HSE06 run on HfZrO4 in #4, Ca incorporated on the Hf sublattice (Ca_Hf), ordered compound, μi set to the pure elements (remark: a hybrid suits this metal reservoir poorly; not checked against measurements) finished: defect formation energy at mid-gap = 3.33 eV, equilibrium charge state for a mid-gap Fermi level = -2 e, defect formation energy at the valence band maximum (q = 0) = 6.82 eV, defect formation energy at the valence band maximum (q = -2) = 9.07 eV